Computed values

## HfSnPtTe6 (P3m1)
rev-vdW-DF2 results
density of states within about 0.2 eV of the Fermi level: 0.433 states/eV per atom

## AlNi2Co (P4/mmm)
PBEsol results
density of states within about 0.2 eV of the Fermi level: 1.063 states/eV per atom
mean Fermi velocity: 2.139 10⁵ m/s
spin polarisation near the Fermi level: -65.53 %
largest spin moment on one atom: 1.137 μB
magnetocrystalline anisotropy (positive for an easy axis): 0.118 meV/atom
magnetocrystalline anisotropy per volume (positive for an easy axis): 1.730 MJ/m³

## Co4InNi (P-6m2)
HSEsol results
density of states within about 0.2 eV of the Fermi level: 0.246 states/eV per atom
spin polarisation near the Fermi level: -15.37 %
largest spin moment on one atom: 2.238 μB

## Sn2Ag3Ni3 (P4mm), -3.6% (001) biaxial strain, out-of-plane dimension fixed
r2SCAN results
density of states within about 0.2 eV of the Fermi level: 0.508 states/eV per atom
mean in-plane stress, positive in tension: -11.04 GPa

## B4NPSb2 (R3m)
r2SCAN results
density of states within about 0.2 eV of the Fermi level: 0.058 states/eV per atom

## InAg4Mn3 (I4/mmm)
PBEsol results
remark: not the ground state
density of states within about 0.2 eV of the Fermi level: 0.616 states/eV per atom
spin polarisation near the Fermi level: -39.59 %
largest spin moment on one atom: 3.754 μB

## CuNi2Co3 (P4mm)
BEEF-vdW results
density of states within about 0.2 eV of the Fermi level: 1.072 states/eV per atom
spin polarisation near the Fermi level: -72.43 %
largest spin moment on one atom: 1.714 μB

## Co2Fe3 (P-3m1), under biaxial strain of -4.5% in the (0001) plane
PBEsol+SOC results
density of states within about 0.2 eV of the Fermi level: 0.717 states/eV per atom
largest spin moment on one atom: 2.686 μB
largest orbital moment on one atom, in size: 0.058 μB

## Cu2Te (Cmcm), under biaxial strain of +1% in the (010) plane
r2SCAN+D4+SOC results
density of states within about 0.2 eV of the Fermi level: 0.409 states/eV per atom
energy relative to the unstrained cell: 0.548 meV/atom
mean in-plane stress, positive in tension: 0.399 GPa

## Ga3Mn2 (P-3m1), under biaxial strain of -1.2% in the (0001) plane
PBEsol results
density of states within about 0.2 eV of the Fermi level: 0.643 states/eV per atom
spin polarisation near the Fermi level: 29.06 %
largest spin moment on one atom: 1.647 μB
magnetocrystalline anisotropy (positive for an easy axis): 0.026 meV/atom
magnetocrystalline anisotropy per volume (positive for an easy axis): 0.300 MJ/m³
orbital moment of the most magnetic element: 0.020 μB

## Au3Ba2Ge (Imm2)
r2SCAN results
density of states within about 0.2 eV of the Fermi level: 0.460 states/eV per atom

## HgCd2S3 (I4/mmm)
HSE06 results
density of states within about 0.2 eV of the Fermi level: 0.054 states/eV per atom